1. Ho3Pt2 in R-3, (10-11) surface: r2SCAN surface energy per unit area 1.07 J/m2
2. FeTbSi (001) surface in P4/nmm, no spin: PBEsol surface energy per unit area 0.75 J/m2
3. In4IrLa12 (211) surface in Im-3m: r2SCAN surface energy per unit area 0.81 J/m2
4. Pt8K2P (151) surface in Amm2: PBEsol surface energy per unit area 1.22 J/m2